In3GaSeS3 [Pm], Pb substituting for In (next to 1 In and 3 S), 1 in 12 | optPBE-vdW | net spin moment of the cell 0.998 μB | largest spin moment on one atom 0.192 μB
Sn2Sb2Se5 [P-3m1], Ge_Sb center, 1 in 8 | SevenNet-l3i5 (machine-learned potential) (remark: doubtful: it includes the strain energy of another functional's geometry) | substitution energy 0.08 eV
CdGa2SnO6 [C2/c] | HSE | volume 13.8 Å³ per atom
Y8P3Te4Se [R-3m], La substituting for Y (next to 3 P and 3 Te), 1 in 16 | r2SCAN+SOC (remark: doubtful: it includes the strain energy of another functional's geometry) | substitution energy -0.09 eV
diyttrium tritelluride (Y2Te3) [Fddd] | HISS | calculated band gap 1.55 eV
BaGa3Si [I4mm], neutral Ga-on-Si antisite, 45-atom cell | GGA-PBEsol | density of states within about 0.4 eV of the Fermi level 0.264 states/eV per atom
Cd5ZnS5Se [R3] | DD-r2SCANH | calculated widest gap near the Fermi level 2.490 eV | calculated gap between filled and empty levels 2.490 eV
CdHg4S2Se3 [Imm2] | PET-OMAD-S+D3(BJ) (machine-learned potential) | energy of formation -0.24 eV per atom
Ba2RuRhGe2 [P-4m2], neutral Ge-on-Rh antisite, 24-atom cell | rev-vdW-DF2 | density of states within about 0.4 eV of the Fermi level 0.671 states/eV per atom
FrNa2P [Pmmn] | r²SCAN | calculated widest gap near the Fermi level 0.428 eV | calculated gap between filled and empty levels 0.428 eV
Co3Ni3Cu [P6_3/m] | r²SCAN | density of states within about 0.4 eV of the Fermi level 0.931 states/eV per atom | spin polarisation near the Fermi level -68.79 % | largest spin moment on one atom 1.996 μB
CoNi2, (001)-oriented film, about 10 Å thick | GGA-PBEsol | work function 4.93 eV